[vdW-DF2] H atom adsorbed on the clean Cu(111) surface, 1.14 adsorbates per nm²: shortest bond from adsorbate H to surface Cu = 1.76 Å